Calculated properties

[SevenNet-0 (machine-learned potential)] PtNO2F6 (space group No. 65) (remark: doubtful: it includes the strain energy of another functional's geometry): ΔE_f = -0.92 eV per atom
[WC] YSc2Cu3O6 (space group No. 12) (remark: doubtful: it includes the strain energy of another functional's geometry): ΔE_f = -2.40 eV per atom
[HSE06] Ti2W2N3 (space group No. 139): ΔE_f = -1.01 eV per atom
[LDA] Mg3Zn2Se5 (space group I-4m2) (remark: doubtful: it includes the strain energy of another functional's geometry): ΔE_f = -0.98 eV per atom
[r²SCAN-L] BaMgHg2Al2 (space group No. 164): ΔE_f = -0.22 eV per atom
[vdW-DF-cx] Ru2GeSb (space group Pmc21) (remark: doubtful: it includes the strain energy of another functional's geometry): ΔE_f = -0.03 eV per atom
[HSE06+D3(BJ)] ordered FeTaTe0.5Se2.5 (space group No. 6) (remark: not the ground state): ΔE_f = -0.65 eV per atom
[HSE06] Li3GdAs2 (space group P-3m1): ΔE_f = -1.13 eV per atom